{"formula": "CsI3Tl", "sg": "Cm", "xc": "r2SCAN meta-GGA", "theoretical density [g/cm3]": 4.75, "signed distance to the hull of all other phases (positive above) [meV/atom]": 78, "energy of cohesion [eV per atom]": 2.27, "D(E_F) [per eV per atom]": 0.09}